compound & symmetry & functional & remark & energy of formation [eV per atom] \\
\hline
HgBa₂CuO₄ & P4/mmm & GGA-PBE & doubtful: it includes the strain energy of another functional's geometry & -1.61 \\